First-principles data

1. RbLiWO4 (I-4): r²SCAN magnetization M 0.00 μB per atom
2. Mg2Ni3Be (R-3m): r²SCAN density 5.27 g cm⁻³, E_compound − E_competing phases 30 meV atom⁻¹, cohesive energy (E_coh) 3.75 eV/atom, Fermi-level density of states 0.57 per eV per atom
3. PbInCl3 (R3c): HSE calculated bandgap energy 3.65 eV
4. Ba3Ti3O6(BO3)2 (P31m): r²SCAN density 4.95 g cm⁻³, E_compound − E_competing phases 13 meV atom⁻¹, cohesive energy (E_coh) 6.53 eV/atom
5. Ra3Pd2PtCd3 (P-62m): linear response in PBEsol electron-phonon interaction constant λ 0.29
6. RbBa3Bi4O12 (R32): r2SCAN, for the best-conducting or the mean polarisation ħω_p of the lowest plasmon (most conductive polarisation or polarisation average) 1.75 eV
7. Na2CdZnF6 (P21/c): r2SCAN, an upper bound polar well depth 0.0 meV atom⁻¹, ferroelectric switching barrier 0.0 meV atom⁻¹
8. ZrRhSb (F-43m): HSE calculated minimum direct energy gap 2.51 eV, calculated energy gap including spin-orbit interaction 1.50 eV
9. Ba2MgPdH6 (Fm-3m): HSE E_form -0.47 eV/atom
10. tetraberyllium boride (P4/mcc): r2SCAN+rVV10 magnetization M 0.00 μB per atom
11. vanadium dioxyfluoride (Cc): HSE calculated minimum direct energy gap 2.97 eV
12. IrPtB (P-3m1): r²SCAN E_form -0.17 eV/atom
13. tetragonal silver(I) iodide: r2SCAN+rVV10 magnetization M 0.00 μB per atom
14. BaBeB2O5 (C2): r2SCAN, of the electrons alone Δn 0.101, refractive index n 1.684
15. ThH2I2 (P-3m1), temperature: 300, carriers: holes, doping: 19: r2SCAN's bands with HSE06's correction to the gap (with spin-orbit coupling) calculated energy gap including spin-orbit interaction 2.62 eV
16. K5Li5Sb2 (P3m1): r²SCAN V/N 40.2 Å³/atom
17. YPaPoO6 (C2/m): r²SCAN density 8.84 g cm⁻³, E_compound − E_competing phases 33 meV atom⁻¹, cohesive energy (E_coh) 6.31 eV/atom
18. BaTeO3 (P21/m): r²SCAN hole effective mass in the heaviest direction 10.77 m_e, splitting between the top two valence bands at the VBM 0.04 eV, minimum CB to CB+1 separation ΔE_min around the CBM 1.00 eV, closest approach in energy of the top valence band to the next lower band around the VBM 0.00 eV, absolute CBM offset between spin channels 0.00 eV, magnitude of the exchange splitting of the valence band edge 0.00 eV
19. CsLa3Te4 (R-3m): r²SCAN density 5.68 g cm⁻³, E_compound − E_competing phases 8 meV atom⁻¹, cohesive energy (E_coh) 4.49 eV/atom, Fermi-level density of states 0.46 per eV per atom
20. LiHg2TaF8 (C2/c): HSE V/N 18.0 Å³/atom
21. C16 copper dialuminide, compare: structure: RPBE RPBE band gap 0.00 eV; vs measured: band gap 0 eV (Al2Cu type, a metal, no gap)
22. NaPH2S4 (P21): r2SCAN+rVV10 E_form -0.48 eV/atom
23. AcTaO4 (Cmc21): r²SCAN low-frequency dielectric constant 67.0
24. TlMgMoO4(OH) (Pna21), no spin: r2SCAN+rVV10 E_form -1.99 eV/atom
25. Ba2CdAs2 (Cmc21): r2SCAN+rVV10 magnetization M 0.00 μB per atom
26. SrSnBi2 (P4/mmm): r2SCAN+rVV10 E_form -0.46 eV/atom
27. Ti2TcAl (Fm-3m): PBEsol, at 300 K with vibrations PBEsol volume at 300 K including vibrational effects 15.17 Å³/atom
28. ZrTi2AlH (P4/mmm): r²SCAN calculated bandgap energy 0.00 eV
29. ScPdIn (P-62m): r²SCAN α²F-weighted log-average phonon energy from r2SCAN 11.8 meV, r2SCAN London penetration depth λL in the clean limit 71 nm, coherence length ξ of the defect-free superconductor 778 nm, λ⟨ω²⟩ (r2SCAN) 113 meV²
30. LuThRh8B8 (P-4m2): PBEsol, quasi-harmonic to first order PBEsol mean coefficient of linear thermal expansion (CLTE) between 300 and 1000 K 8.5 ×10⁻⁶ K⁻¹, mean linear thermal expansivity at 300 K calculated with the PBEsol functional 7.4 ×10⁻⁶ K⁻¹, average Grüneisen parameter at 300 K (PBEsol) 1.86, αV BT (300 K, PBEsol) 5.55 MPa/K
31. Zn3Te4 (C2): r2SCAN+rVV10 calculated EP at the smallest direct gap 0.17 eV, calculated absorption onset relative to the band gap 0.62 eV
32. Sn2SeS (Pmn21): vdW-DF3-opt2 density 5.61 g cm⁻³, E_compound − E_competing phases 6 meV atom⁻¹